DFT results

α-Al₂O₃ (0001) (hydroxylated, bridging OH: 15.3 nm⁻²), surface O atom (bonded to H and 2 Al, and to Mg of the adsorbate; donating 2 H bonds to O; level with the adsorbate-free surface's top heavy atom; one of 3 alike) beside intact adsorbed MgCp2, θ = 0.73 nm⁻²; r2SCAN+rVV10 (remark: partly dissociated, with a bond stretched by over 18%); r(O-H) 0.98 angstrom; minimum bond distance r_min(O–Al) 1.86 angstrom; d_max(O–Al) 1.97 angstrom; O–Mg bond length to the adsorbate 2.08 angstrom; min. donated HB length (H···O) 2.06 angstrom
amorphous ternary oxide containing indium and gallium in a mole ratio of 1 to 2, Ga atom (bonded to 4 O at 1.80 to 1.89 Å), non-defective cell, melt-quench realization 5; DFT-r2SCAN (remark: such values missed their lab check; a learned potential made the glass); ⁷¹Ga NMR quadrupolar coupling parameter C_Q -17.5 MHz; asymmetry ηQ of the quadrupole coupling tensor 0.68
Aurivillius-phase SrBi₂Ta₂O₉ (space group Cmc2₁), point defect Ba_Ta; r2SCAN with HSE06 band edges (remark: the host's gap is unsure; the carriers probably lie mostly on the host's atoms); (+/-) transition level above the valence band 1.08 eV; (+/-) transition level below the conduction band 2.68 eV; (-/3-) transition level above the valence band 1.85 eV; (-/3-) transition level below the conduction band 1.92 eV
amorphous SiOCN with 11 at.% H (Si₄₀O₄₀N₁₈C₁₀H₁₄ model), reaction Si-O + HCl → Si-Cl + H-O of one molecule with one Si-O bond, one bond chosen as representative, 1.62 Å long, coordination 3 O + 1 N at the attacked Si and 2 Si at the leaving O, angle at that O 120°; r2SCAN+rVV10 (remark: not checked against measurements; the glass is a bond-switching model); initial-state energy (molecule next to the bond) referenced to the free gas and the bare glass -0.21 eV
conversion of adsorbed CH₃OH to adsorbed CH₃O plus adsorbed hydrogen on Ru(0001) covered beforehand by 2.9 TMM per nm², 1.02 nm² cell, tmm: trimethylenemethane; r2SCAN+rVV10//rev-vdW-DF2 (remark: the same calculation in rev-vdW-DF2 missed its lab check on clean surfaces' barriers; it binds differently on the clean surface); difference in gas-referenced transition-state energy between the covered and clean surfaces (covered − clean) 0.53 eV
amorphous Ga-Zn oxide (Ga:Zn = 2:1), O atom (bonded to 2 Ga and 1 Zn; 2.55 Å from the defect) at an O vacancy (charge +2; the missing O was bonded to 3 Ga and 1 Zn; nearest metals Ga at 2.4 Å, Ga at 2.4 Å, Ga at 2.5 Å, Zn at 2.7 Å and Zn at 3.0 Å); LAK on r2SCAN geometries (remark: such values missed their lab check; a learned potential made the glass; includes a lasting rearrangement of the glass; the sign means little, as η is near 1); ¹⁷O NMR quadrupolar coupling parameter C_Q -5.46 MHz
clean (110) surface of tungsten, band of the S-C stretch of CH2 bonded to C and S (one mode per cell) at the reacting site after the step EtSH → SEt* + H* (EtSH dissociates at a bond to H), 1.1 nm² surface cell; rev-vdW-DF2 (remark: such values missed their lab check in r2SCAN+rVV10; the product may have lower forms); harm. freq. 576 cm-1
hydroxylated m-ZrO₂(1̄11) at a bridging OH coverage of 4.5 nm⁻², O atom (in OS; bonded to S, and to Zr of the surface) of reacted SOCl2 (split into OS (on O and Zr), HCl (with H from the slab, on Zr) and Cl (on Zr)), θ = 0.75 nm⁻²; HSE06 ΔSCF on r2SCAN+rVV10 geometries (remark: not checked against measurements; other products may be lower); ΔBE(O 1s) vs. O bonded to S in SOCl₂(g) -2.42 eV